{"compound": "monoclinic O2Zr", "system": "defect pair of the H interstitial and the H interstitial (H(i)–H(i)), charge +1, spin 1/2, about C1 symmetry, nucleus: Zr with 7 O at 2.07 to 2.27 Å, 3.25 Å from the atom with the most spin", "method": "HSE06", "remark": "hardly checked against measurements for such a metal; this charge is never the stable one; much of the isotropic part may be the PAW potential's error; the isotropic part is numerically unsure by about 3 MHz; the orbital term is left out, and may be large; the isotropic part lacks core polarization", "⁹¹Zr Fermi contact term A_iso [MHz]": 26.7}